Computed values

## ZrSn2S2Se4 [Cm]
rVV10 results
remark: without LO-TO splitting
highest-frequency Γ mode without LO–TO splitting: 290 cm⁻¹

## CoCu2Al [C2/m]
PBEsol results
remark: without LO-TO splitting
highest-frequency Γ mode without LO–TO splitting: 343 cm⁻¹

## LaZnSi [I41md]
PET-MAD-S 1.6 (machine-learned potential) results
remark: without LO-TO splitting
highest-frequency Γ mode without LO–TO splitting: 264 cm⁻¹

## La6NbO12 [R-3]
PBEsol results
remark: without LO-TO splitting
highest-frequency Γ mode without LO–TO splitting: 665 cm⁻¹

## K5H3F2 [C2/m]
SevenNet-0+D3(BJ) (machine-learned potential) results
remark: without LO-TO splitting
highest-frequency Γ mode without LO–TO splitting: 662 cm⁻¹

## ThRh2B2C [I4/mmm]
MACE-MPA-0 (machine-learned potential) results
remark: without LO-TO splitting
highest-frequency Γ mode without LO–TO splitting: 1038 cm⁻¹

## LaAg5Zn7 [C2]
r²SCAN results
remark: without LO-TO splitting
highest-frequency Γ mode without LO–TO splitting: 227 cm⁻¹

## Au4Cu2Zn3 [C2/m]
PBEsol results
remark: without LO-TO splitting
highest-frequency Γ mode without LO–TO splitting: 192 cm⁻¹

## IrRhNi2 [I-4m2]
SevenNet-0 (machine-learned potential) results
remark: without LO-TO splitting
highest-frequency Γ mode without LO–TO splitting: 242 cm⁻¹

## Pt4Cu3Al [C2/m]
EAM (force field) results
remark: doubtful: it relaxed to a cell whose proportions differ from the given one's by over 8%; without LO-TO splitting
highest-frequency Γ mode without LO–TO splitting: 294 cm⁻¹

## InGa5Te3Se3 [Cm]
rVV10 results
remark: without LO-TO splitting
highest-frequency Γ mode without LO–TO splitting: 268 cm⁻¹

## Fe2Pt4Pd3 [C2/m]
EAM (force field) results
remark: without LO-TO splitting
highest-frequency Γ mode without LO–TO splitting: 213 cm⁻¹

## In3Al2N2P3 [Imm2]
PBEsol results
remark: without LO-TO splitting
highest-frequency Γ mode without LO–TO splitting: 500 cm⁻¹

## Sr3Mg2 [P4/mmm]
PBEsol results
remark: without LO-TO splitting
highest-frequency Γ mode without LO–TO splitting: 170 cm⁻¹

## RbLiRuF6 [P312]
SevenNet-0 (machine-learned potential) results
remark: without LO-TO splitting
highest-frequency Γ mode without LO–TO splitting: 542 cm⁻¹

## Mo2RuTe4 [P-1]
PET-OMAD-S (machine-learned potential) results
remark: without LO-TO splitting
highest-frequency Γ mode without LO–TO splitting: 273 cm⁻¹